compound; symmetry; system; theory; remark; ²⁹Si isotropic hyperfine coupling constant [MHz]; ²⁹Si anisotropic hyperfine parameter b (with A∥ = a + 2b) [MHz]
4H-silicon carbide; -; Mo substituting for Si (MoSi), 4H polytype, charge +1, spin 1/2, on the quasi-cubic site of Si, about Cs symmetry, nucleus: Si with 4 C at 1.87 to 1.90 Å, 3.08 Å from the atom with the most spin, mean of 2 alike; HSE06 hybrid DFT; the isotropic part lacks core polarization; -41.7; -2.70
silicon (Si); -; complex of Te on a lattice site and C on a lattice site (TeSi–CSi), charge +1, spin 1/2, about C3v symmetry, nucleus: Si with 1 C at 1.92 Å and 3 Si at 2.36 to 2.41 Å, 1.92 Å from the atom with the most spin, mean of 3 alike; PBEsol on HSE06 geometries; "sensitive to the k-mesh; rough, as it's sensitive to the k-mesh; the isotropic part lacks core polarization"; 5.05; -0.44
beta-silicon nitride; -; Ir interstitial defect (Ir_i), charge 0, spin 1/2, about C1 symmetry, nucleus: Si with 4 N at 1.72 to 1.77 Å, 2.69 Å from the atom with the most spin; HSE06 hybrid DFT; the isotropic part lacks core polarization; 2.19; -0.32
zircon-type hafnium silicate; -; complex of Ti substituting for Hf and P substituting for Si (TiHf–PSi), charge -1, spin 1, about Cs symmetry, nucleus: Si with 4 O at 1.60 to 1.63 Å, 3.51 Å from the atom with the most spin; PBEsol on HSE06 geometries; the isotropic part lacks core polarization; -6.05; -0.26
α-quartz SiO2; P3221; As on Si's site next to S on O's site, charge 0, spin 1/2, about C1 symmetry, nucleus: Si with 4 O at 1.61 to 1.62 Å, 3.96 Å from the atom with the most spin; PBEsol on HSE06 geometries; the isotropic part lacks core polarization; -14.8; -0.90
zinc-blende Si0.5Ge0.5; F-43m; Pd substituting for Si (PdSi), an ordered alloy, charge +1, spin 1/2, about C3v symmetry, nucleus: Si with 4 Ge at 2.39 to 2.41 Å, 6.19 Å from the atom with the most spin, mean of 3 alike; PBEsol on HSE06 geometries; "sensitive to the k-mesh; the isotropic part lacks core polarization"; -18.7; -4.12
Si2N2O; Cmc21; C on N's site next to C on N's site, charge 0, spin 1, about C1 symmetry, nucleus: Si with 1 O at 1.63 Å, 2 N at 1.72 to 1.73 Å and 1 C at 1.80 Å, 3.55 Å from the atom with the most spin; PBEsol on HSE06 geometries; the isotropic part lacks core polarization; 16.4; -0.66